Calculated properties

According to r2SCAN, Cs2SbBrCl5(110) (I41/amd, No. 141) has a vacuum work function of 5.4 eV.
At the r2SCAN level, the (110) facet of Na2MgIn7 intermetallic (P-4m2, No. 115) shows a vacuum work function of 3.6 eV.
According to r2SCAN, the (110) facet of manganese titanium niobium nitride Mn2Ti7Nb2N9 (I4/mmm, No. 139) has a vacuum work function of 3.1 eV.
At the r2SCAN level, the (001) facet of Cr6PdGa4 intermetallic (P4/mmm, No. 123) shows a vacuum work function of 4.3 eV.
According to r2SCAN, the (001) facet of Mn4Pd intermetallic (I4/m, No. 87) has a vacuum work function of 3.9 eV.
At the r2SCAN level, the (110) surface of MnPd2 (P4/mmm) shows a vacuum work function of 4.5 eV.
According to r2SCAN, the (01-12) surface of CuAuGa2Al2 (R-3m) has a vacuum work function of 4.5 eV.
According to r2SCAN, the (001) facet of barium calcium nickel germanide BaCaNi3Ge2 (Pmma, No. 51) (non-spin-polarized) has a vacuum work function of 2.2 eV.